Sn on Ga's site with added H near the interface of amorphous Al2O3 on β-Ga2O3(-201), β-Ga₂O₃, d = 0.5 Å from interface 1; HSE06 (remark: one site in one model); net spin moment of the cell at charge +2 0.00 μ_B